r2SCAN run on WC (space group P-6m2), S trapped at a vacancy of C, S next to 6 W and 8 C finished: minimum S-W distance = 2.30 angstrom, minimum S-C distance = 2.85 angstrom, off-center displacement of S from the vacancy at the nearest ideal C site = 0.00 angstrom